First-principles data

crystal, symmetry, system, method, remark, lowest principal value of the saddle's elastic dipole less the ground state's orientation average (positive if it expands the crystal) [eV], middle principal value of the saddle's elastic dipole less the ground state's orientation average (positive if it expands the crystal) [eV], highest principal value of the saddle's elastic dipole less the ground state's orientation average (positive if it expands the crystal) [eV]
zinc-blende silicon carbide, -, "migration of the Ag interstitial, path: the lowest for long-range travel, charge +1", DFT-HSE06, a rival form or path lies close; not checked against measurements, -12.6, -4.9, 21.0
cubic diamond (carbon), -, "C-vacancy-assisted migration of C-site N, path: the lowest for long-range travel, charge 0", DFT-PBEsol, the same calculation in r2SCAN missed its lab check, -31.0, 3.0, 11.8
β-Ga2O3, C2/m, "C migration by the interstitial mechanism, path: the lowest for long-range travel along one line, charge 0", DFT-HSE06, not checked against measurements, -11.7, 8.8, 12.4
diamond-cubic germanium, Fd-3m, "migration of the Ca interstitial, path: the lowest for long-range travel, charge +2", DFT-r2SCAN, this method missed its lab check, -6.9, 7.5, 7.5
HfZrO4, Pc, "Ca migration by the interstitial mechanism, an ordered alloy, path: the lowest for long-range travel along one line, charge +2", DFT-PBEsol, depends on the cell's size; a rival form or path lies close; not checked against measurements, -3.4, 0.0, 14.9
bixbyite In2O3, Ia-3, "S migration by the interstitial mechanism, path: the lowest for long-range travel, charge +2", DFT-HSE06, a rival form or path lies close; not checked against measurements, -7.4, -6.0, 12.0
B4 zinc oxide, -, "Zn-vacancy-assisted migration of Zn-site Na, path: the lowest for long-range travel within one plane, charge -3", DFT-r2SCAN, the pair may not be bound; a rival form or path lies close; not checked against measurements, -9.7, -2.9, -0.3
magnesium oxide (MgO), Fm-3m, "Mg-vacancy-assisted migration of Mg-site Al, path: the lowest for long-range travel, charge -1", DFT-PBEsol, a rival form or path lies close; not checked against measurements, 1.1, 5.5, 11.8
rutile tin dioxide, -, "migration of the Mn interstitial, path: the lowest for long-range travel along one line, charge +3", DFT-r2SCAN, the supercell may bias an open shell's anisotropy; not checked against measurements, 0.5, 2.6, 2.6
wurtzite gallium nitride, -, "migration of the Zn interstitial, path: the lowest for long-range travel within one plane, charge +2", DFT-r2SCAN, a rival form or path lies close; not checked against measurements, -0.1, 4.6, 10.5
W, Im-3m, "Cu migration by the vacancy mechanism, path: the lowest for long-range travel, on W's site, paired with a vacancy of W", DFT-r2SCAN, the same calculation in PBEsol missed its lab check, -5.0, 2.5, 3.2
sinoite (disilicon dinitride oxide), -, "migration of the P interstitial, path: the lowest for long-range travel along one line, charge -1", DFT-PBEsol, not checked against measurements, -6.3, -4.5, 1.2